Calculated properties

formula, space group, method, Eg(300 K) − Eg(static) with r2SCAN phonons [meV], ΔEg(ZPR) with r²SCAN phonons [meV], temperature coefficient of the band gap near 300 K [meV/K]
SrAuO₂, No. 12, "r²SCAN's harmonic phonons, and in part a learned potential's expansion of a structure that it relaxed and DFT didn't", -391, -275, -0.691